DFT results

Within DFT (PBEsol), HfTi3Si4 in Pmmm (-2.25% uniaxial strain along [001]) is found to have a density of states within about 0.2 eV of the Fermi energy of 0.538 states/eV per atom, a ΔE vs. the undeformed cell of 4.264 meV per atom and a uniaxial tensile stress (negative in compression) of -3.970 GPa. the scandium tantalum hydride ScTaH2 in Pmmm, #47 (+1.5% biaxial strain in the (001) plane) was studied in DFT (PBE), where its density of states within about 0.2 eV of the Fermi energy equals 0.401 states/eV per atom and its Fermi-surface average of vF equals 3.495 10⁵ m/s.